Q: What does RPBE give for Re diffusion along the Σ7 (21-30)[0001] symmetric tilt grain boundary in hcp Ru (remark: the same calculation in r2SCAN missed its lab check)?
A: The migration energy of the substitutional rhenium–ruthenium vacancy complex along [0001] is 1.61 eV, the migration energy of the substitutional rhenium–ruthenium vacancy complex along [4-510] is 2.19 eV and the diffusion barrier of the Re interstitial or interstitialcy along [0001] is 1.03 eV.